We ran LAK on r²SCAN geometries on an O atom (bonded to 4 Zn; 3.73 Å from the defect) at interstitial H (charge +1; as a hydroxyl; nearest metals Zn at 2.2 Å, Zn at 2.4 Å, Zn at 2.5 Å, In at 2.6 Å and In at 2.7 Å) in In-Zn-O in the amorphous phase (In:Zn at. ratio 1:1) (remark: such values missed their lab check; a learned potential made the glass; includes a lasting rearrangement of the glass) and found that its electric quadrupole coupling constant C_Q of the O-17 nucleus is -2.26 MHz.
When the K–As pair (neutral atoms, isolated) (interaction energy as a fraction of the bare internuclear repulsion, lowest state identified) is calculated with scalar-relativistic r²SCAN (remark: not checked against measurements), the screening function at r = 0.2 Å is 0.255, the screening function at r = 0.25 Å is 0.195, the screening function at r = 0.3 Å is 0.151, the screening function at r = 0.35 Å is 0.121, the screening function at r = 0.4 Å is 0.0994 and the screening function at r = 0.45 Å is 0.0819.
When CH2NH(a) → CH2N(a) + H(a) on NiSi(111)-Ni/Si is calculated with r²SCAN+rVV10//rev-vdW-DF2 (remark: not checked against measurements), the ΔrE for separately adsorbed species is -0.09 eV.
When Al(NMe2)3 adsorbed on amorphous SiO2 with 4.1 OH per nm² (coverage 0.69 per nm², reacted: AlC6H20N3 (with H2 from the surface, on O)) is calculated with RPBE-D3//r²SCAN+rVV10 (remark: the same calculation in r2SCAN+rVV10 missed its lab check; one small patch, and a learned potential made the glass; counts from the monomer, though the vapour can be largely dimers; the surface is metastable, as it has a lower form; other products may be lower), the E_ads for reactive adsorption from the gas phase (negative if exothermic) is -3.50 eV.
When the reaction Hf* + F* + Zn(C2H5)2(g) → Hf(C2H5)* + ZnF(C2H5)(g) at a top Hf atom (originally bonded to already come out onto the surface, 6.3 Å from its site, and has 6 F) on m-HfO2(-111) fluorinated to 18.3 F per nm² (rebuilt surface, 1.31 nm² simulation cell) is calculated with HSE06-D3(BJ)//r²SCAN+rVV10 (remark: not checked against measurements; the surface has many rebuilt forms, and lower ones may exist; the surface is metastable, as it has a lower form), the ligand uptake energy (negative = exothermic) is 1.03 eV.
When complex of one oxygen vacancy and 2 hydrogen atoms near the a-HfO2/a-InGaZnO4 interface (0.8 Å from interface 1 on the amorphous InGaZnO4 side) is calculated with HSE06 (remark: one site in one model; the passivant doesn't stay bonded at the defect), the net spin moment, q = +4 is 0.00 μB.
When a bismuth-on-boron substitution in hexagonal BN (dopant-favourable growth limit, (Δμ_Bi, Δμ_B) = (0, -1.77) eV with respect to the elements) is calculated with r²SCAN+rVV10 with HSE06 band edges (remark: not converged with the cell's size; not checked against measurements), the defect formation energy at the valence band maximum (q = +1) is 5.29 eV, the defect formation energy at the valence band maximum (q = 0) is 5.76 eV, the defect formation energy at the valence band maximum (q = -1) is 10.54 eV, the defect formation energy at the valence band maximum (q = -2) is 15.27 eV and the E_form (EF at midgap) is 5.76 eV.
We ran r²SCAN on Ti on W's site in WO3 (P21/c) (remark: this charge state isn't settled) and found that its shortest Ti–O bond length, q = +2 is 1.78 Å, its Δr(Ti) from the lattice site, q = +2 is 0.62 Å, its shortest Ti–O bond length, q = +1 is 1.80 Å, its Δr(Ti) from the lattice site, q = +1 is 0.47 Å, its shortest Ti–O bond length, q = -2 is 1.77 Å and its Δr(Ti) from the lattice site, q = -2 is 0.06 Å.
When the reaction WCl5 → WCl4* + Cl* at a full inhibitor layer of (dimethylamino)trimethylsilane (bound by SiMe3(NMe2) → SiC5H14N* + ½ H2; 2.0 per nm²) on pristine W(110) (simulation cell cross-section 1.48 nm²) is calculated with r²SCAN+rVV10 (remark: not checked against measurements; from a constrained structure, not a true saddle; the inhibitors move aside, over an unknown barrier), the saddle-point energy relative to the isolated reactants is -4.65 eV and the ΔE‡ (from the adsorbed state) is 0.44 eV.
When O diffusion into the Rh(111) surface (O coverage 10.6 nm⁻² (6 per cell), least strongly bound atom, lowest-energy subsurface site at depth ≤ 2.15 Å → lowest-energy site at depth 2.15–4.3 Å, others stay on the surface) is calculated with rev-vdW-DF2 (remark: not checked against measurements), the overall activation barrier Ea (not ZPE-corrected) is 2.05 eV, the ΔZPE‡ is -0.03 eV and the attempt frequency ν0 (T = 300 °C) is 8.3e+12 s⁻¹.
When the reaction RuO4 → RuO3* + O* at a full inhibitor layer of pivalic acid (bound by tBuCOOH → C5H9O2* + ½ H2; 3.9 per nm²) on clean TiN(100) surface (simulation cell cross-section 1.78 nm²) is calculated with r²SCAN+rVV10 (remark: not checked against measurements; the reference layer relaxed to a lower form), the energy of the adsorbed products relative to the separated reactants is -3.58 eV.
We ran rev-vdW-DF2 on the band of the antisymmetric Si-H stretch of SiH3 bonded to Ge (2 modes per cell) at the reacting site after the step Si2H6(g) → SiH3* + SiH3* (at neighbouring atoms of two dimers in one row (bare Si and bare Ge)) on Si(001)-2×1 with all other surface sites capped by H (supercell cross-section 2.4 nm²) (remark: the product may have lower forms) and found that its harmonic vibrational frequency (intensity-weighted average) is 2149 1/cm.
When the reaction H* + H* → H2(g) (recombinative desorption) at neighbouring atoms of two dimers in one row (Si-H and Si-H) on H-terminated Si(001)-(2×1) with one subsurface Sb atom directly below the reaction site (periodic surface cell, 2.36 nm²) is calculated with transition-state theory on r²SCAN+rVV10 (remark: this method missed its lab check on barriers; its electronic state is in doubt), the log10 of the rate constant in s⁻¹ at 400 °C is 2.3, the log10 of the rate constant in s⁻¹ at 600 °C is 4.8, the log10 of the rate constant in s⁻¹ at 800 °C is 6.4 and the log10 of the rate constant in s⁻¹ at 1000 °C is 7.5.
When manganese on the molybdenum sublattice at the γus configuration for (110) slip by 1/2[1-11] in cubic Mo (Im-3m, no. 229) is calculated with r²SCAN, the QTAIM charge of Mn in the site adjacent to the fault plane is 0.22 e, the nearest-neighbour distance of Mn at the site closest to the fault plane is 2.704 Å, the Bader charge of Mn far from the fault is 0.26 e, the Mn nearest-neighbour distance far from the fault plane is 2.745 Å and the relaxation volume Ω_rel in the bulk-like region distant from the fault is -1.7 Å3.
We ran harmonic transition-state theory on r²SCAN+rVV10//rev-vdW-DF2 on the reaction Ir(MeCp)(chd)* → Ir(chd)* + (MeCp)* on Ir(111) precovered with 1.2 (MeCp) per nm² (1.61 nm² cell, chd: 1,3-cyclohexadiene) (remark: the same calculation in rev-vdW-DF2 missed its lab check on clean surfaces' barriers; the path may rise further; any barrier to entering the layer is left out; only an estimate, as no saddle converged; may be too fast, as any rise to the separated fragments isn't counted) and found that its log10 γ (reaction probability per gas-phase collision with the surface, no blocking by the layer, 300 °C) is -3.3.
We ran r²SCAN+rVV10//rev-vdW-DF2 on MgCu2-type Zn2Zr (remark: not checked against measurements) and found that its harmonic ΔG of formation at 200 °C is -0.364 eV/atom, its harmonic ΔG of formation at 300 °C is -0.358 eV/atom and its harmonic ΔG of formation at 400 °C is -0.352 eV/atom.
When Y adatom (single atom) on defect-free freestanding graphene (adatom at its binding site) is calculated with r²SCAN+rVV10 (remark: the spin state depends on the k-mesh), the μ_Y (Hirshfeld) is 1.48 μB and the total magnetization is 2.98 μB.
We ran LAK on r²SCAN geometries on an O atom (bonded to 1 In, 1 Ga and 2 Zn; 2.70 Å from the defect) at an O vacancy (charge 0; the missing O was bonded to 1 In, 1 Ga and 2 Zn; nearest metals Zn at 2.1 Å, Ga at 2.2 Å, In at 2.3 Å, Zn at 2.4 Å and Zn at 3.0 Å) in low-density a-InGaZnO4 (ρ = 4.75 g/cm³) (remark: such values missed their lab check; a learned potential made the glass) and found that its electric quadrupole coupling constant C_Q of the O-17 nucleus is 2.09 MHz.
When an O atom (bonded to 4 Ga; to 3 Ga without the defect; 2.64 Å from the defect) at an O vacancy holding one H (charge -1; as H on metal; the missing O was bonded to 3 Ga; nearest metals Ga at 1.5 Å, Ga at 1.6 Å, Ga at 2.1 Å, Ga at 2.7 Å and Ga at 3.4 Å) in a-InGaZnO (In:Ga:Zn = 1:4:1) is calculated with HSE06 on r²SCAN geometries (remark: such values missed their lab check; a learned potential made the glass; metals trap two of the electrons, and in HSE06 such forms are almost never as stable as charge +1), the electric quadrupole coupling constant C_Q of the O-17 nucleus is 2.51 MHz.
When an oxygen-on-nitrogen substitution in β-Si3N4 (charge -2, spin 1/2, on the N site with 3 Si at a mean 1.74 Å, about C1 symmetry, nucleus: O with 2 Si at 1.65 to 1.68 Å, part of the defect, 1.65 Å from the atom with the most spin) is calculated with r²SCAN on HSE06 geometries (remark: this charge is never the stable one; in a test radical the isotropic part was over 25% off the all-electron value), the isotropic ¹⁷O HFCC is -9.69 MHz and the anisotropic ¹⁷O hyperfine coupling constant b (A∥ = a + 2b) is -7.77 MHz.
We ran HISS on a silver interstitial defect in 4H-SiC (total magnetization (μB): 1 for q = 0, 0 for q = -1, metastable minimum for q = 0) (remark: one charge is never the lowest (negative U); such values missed their lab check) and found that its photoluminescence linewidth at 0 K for recombination of a conduction-band electron with the defect in charge state 0 is 0.40 eV and its emission FWHM at 0 K for hole capture in charge state -1 is 0.44 eV.
We ran r²SCAN on L12 Pd3Sc (Pm-3m, no. 221) (remark: not checked against measurements) and found that its Sc s-state weight in the summed PDOS at EF is 10 %, its PDOS_Sc-d(EF)/ΣPDOS(EF) is 15 %, its Pd s-state weight in the summed PDOS at EF is 7 %, its Pd p contribution to the projected density of states at the Fermi level is 4 % and its PDOS_Pd-d(EF)/ΣPDOS(EF) is 64 %.
When the reaction Hf(NMe2)4 → Hf(NMe2)3* + NMe2* (Hf(NMe2)4 = tetrakis(dimethylamido)hafnium) at a full inhibitor layer of acetic acid (bound by AcOH → C2H3O2* + H*; 3.2 per nm²), less one molecule per cell, on bare C54-TiSi2(001) (1.57 nm² cell) is calculated with rev-vdW-DF2//r²SCAN+rVV10 (remark: not checked against measurements; other bonds change too; the slab has a lower form), the energy of the adsorbed products relative to the separated reactants is 0.30 eV.
We ran PBEsol on the close-packed A-step edge (square microfacet) on the (111) face of CoSi2 (CaF2-type, unreconstructed vicinal (335), 11.9 Å wide terraces terminated by a complete Si-Co-Si trilayer, monolayer-high step, lowest-energy edge (PBEsol, midpoint of the chemical potential range), 1 extra Si per period beyond the bulk and terrace composition, least coordinated atom Si (CN = 5), average for Co sites with CN = 7 within 2.76 Å) and found that its outward displacement from the bulk position normal to the vicinal surface is 0.01 Å, its mean bond strain with respect to the bulk crystal is -0.8 % and its εd − EF (occupied states only) is -2.24 eV.
When an adatom of O on free-standing monolayer ZrNCl (β) is calculated with dielectric-dependent range-separated hybrid r²SCAN (remark: one charge is never the lowest in HSE06 (negative U); such values missed their lab check), the (-/2-) defect level above the top of the valence band is 3.37 eV, the (-/2-) defect level below the bottom of the conduction band is 0.52 eV and the ε(-1/-2) − E_vac is -4.60 eV.
We ran r²SCAN ΔSCF on r²SCAN+rVV10 geometries on a C atom (bonded to 3 H and C; one of 4 alike) of gaseous tetraethoxozirconium (Zr(OEt)4) (isolated molecule) (remark: its lab check passed, but lacked some of these elements) and found that its C 1s core-electron binding energy (CEBE) relative to vacuum after calibration to a single measured line is 290.32 eV, its ΔEB(C 1s) relative to C bound to 4 H in CH4(g) is -0.52 eV, its C 1s initial-state shift vs. C bound to 4 H in CH4(g) is 0.18 eV and its final-state relaxation contribution to the C 1s chemical shift from carbon bonded to 4 hydrogen atoms in the free CH4 molecule is -0.70 eV.
When cleavage of hydrogen from surface-bound HCO, with CO and H both staying adsorbed, on Al3Ti(110) terminated by aluminum is calculated with harmonic transition-state theory on r²SCAN+rVV10//rev-vdW-DF2 (remark: the same calculation in rev-vdW-DF2 missed its lab check on barriers), the decadic logarithm of the forward rate coefficient in s⁻¹ at 200 °C is 8.4, the decadic logarithm of the forward rate coefficient in s⁻¹ at 300 °C is 9.4, the decadic logarithm of the forward rate coefficient in s⁻¹ at 400 °C is 10.1 and the common logarithm of the rate constant of the back reaction in s⁻¹ per site, at 300 °C and unit coverages is 8.2.
We ran r²SCAN on hexagonal GaN (P63mc, no. 186) (B4 structure, shear plane (0001), shear direction [1-100], other stresses relaxed to a constant 2 GPa hydrostatic tension, stress and strain as increments from the hydrostatic state) and found that its enthalpy change on shearing to 21% strain at constant pressure is 143.1 meV atom⁻¹, its enthalpy change on shearing to 24.5% strain at constant pressure is 190.1 meV atom⁻¹, its enthalpy change on shearing to 28% strain at constant pressure is 240.9 meV atom⁻¹, its enthalpy change on shearing to 31.5% strain at constant pressure is 294.4 meV atom⁻¹, its enthalpy change on shearing to 33.4% strain at constant pressure is 324.3 meV atom⁻¹ and its enthalpy change on shearing to 35% strain at constant pressure is 348.5 meV atom⁻¹.
When the Lu–Os pair (neutral atoms, isolated) (lowest electronic state found, positive when Os carries the partial positive charge) is calculated with scalar-relativistic r²SCAN, the dipole at 1.6 Å internuclear separation is -3.30 D, the dipole at 1.8 Å internuclear separation is -3.60 D and the dipole at 2 Å internuclear separation is -3.25 D.
We ran r²SCAN on Th at the Ir(111)/TiN(111) coincidence interface with N-terminated TiN (one solute atom per 1.02 nm², with TiN strained 0.8% and 0.8% to fit a 16:13 surface-cell match at 13.9° rotation) (remark: this method missed its lab check; an idealized interface, with no sites tried inside the TiN) and found that its change in ideal work of separation per segregant atom, Rice-Wang thermodynamic model, segregant on the Ir fracture surface (negative if embrittling) is -0.19 eV and its change in work of separation per area for cleavage that leaves the solute on iridium is -0.03 J/m^2.
When the reaction Si-CH3 + NH3 → Si-NH2 + CH4 of one molecule with one Si-CH3 bond in porous organosilicate glass (SiCOH) with two methyl groups to three Si (modelled as Si27C18O45H54) (at one 1.84 Å bond picked as typical, with the attacked Si bonded to 3 O and 1 C, and the leaving C to 3 H and 1 Si at angles of 109°, 111° and 112° to the bond, in the product) is calculated with r²SCAN+rVV10 (remark: the glass is a bond-switching model), the Bader charge on Si at the site of attack is 3.23 e and the AIM charge on the nitrogen atom from the reactant molecule is -1.62 e.
We ran PBEsol ΔSCF on r²SCAN geometries on the oxygen self-interstitial in bixbyite In2O3 (Ia-3, no. 206) (charge 0, atom: O with 1 O at 1.50 Å and 2 In at 2.09 to 2.16 Å, part of the defect) (remark: such values missed their lab check) and found that its ΔBE(O 1s) vs. defect-free bulk is 1.55 eV.